Calculated properties

[HSE06 ΔSCF on r2SCAN+rVV10 geometries] SiO2(101) (α-cristobalite, single SiOH: 4.9 nm⁻²), Hf atom (in C6H17HfN2; bonded to H and 2 N, and to 2 O of the surface) of the adsorbed product of the step O-Hf(NEtMe)3* + H2 → O-HfH(NEtMe)2* + HNEtMe (earlier: Hf(NEtMe)4 binds at O-H and loses NEtMe as HNEtMe), areal coverage of 0.61 per square nanometer (remark: its lab check passed, but had no case like this; its calibration, in a metal, may not carry over; the product may have lower forms; less sure for a transition metal in a compound): BE(Hf 4f7/2) relative to E_vac of the surface prior to adsorption (single-line experimental calibration) = 20.93 eV
[HISS] interstitial F in amorphous In-Ga-Zn oxide (In:Ga:Zn = 2:2:1), at a site where it rests at charge -1 as a fluoride ion, with F bonded to In at 2.18 Å, Ga at 2.22 Å, In at 2.46 Å, Fermi level at the conduction band minimum, against ½F2 (remark: a learned potential made the glass; not checked against measurements; one site in one model): E_f (q = -1) = -3.79 eV